Calculated properties

Crystal	Space group	System	Functional	Result
Sc3AsTe	No. 11	La_{Sc} (12-fold site), 1 out of 18	DFT-PBEsol	ΔE_sub -0.10 eV
AgSn2Sb	No. 166	-	DFT-r2SCAN	formation energy 0.13 eV/atom
Fe5Pt2PdNi2(110) surface	No. 47	8.5 Å thick	DFT-r2SCAN	calculated band gap 0.00 eV
delta-Pd2Al3	-	Zr_{Al} (6-fold site), 5.56% Zr-doped	optB88-vdW	density of electronic states g(E) within roughly 0.4 eV on either side of the Fermi level 0.290 states/eV per atom